(101) Pt2Si surface (space group I4/mmm); r2SCAN; work function: 5.0 eV [measured: Pt2Si (I4/mmm): work function 5.6 eV (approximate mid-value of reported values)]